Simulation summary

K2BaI4 (potassium barium iodide) in Cc, No. 9
functional: r2SCAN+rVV10
density: 4.17 g/cm³
formation energy ΔE_cp relative to the most competing phases: 3 meV atom⁻¹
atomization energy per atom: 3.27 eV/atom
experiment: K2BaI4 (I-43d): density 4.12 g/cm³ (Eu-doped)